1. CoPt5Ni6 in Immm, (001) surface, 11.2 Å film: PBEsol+DMFT maximum dynamically screened moment of a d shell in the paramagnetic state 1.693 Bohr magnetons, max. instantaneous d moment 1.929 Bohr magnetons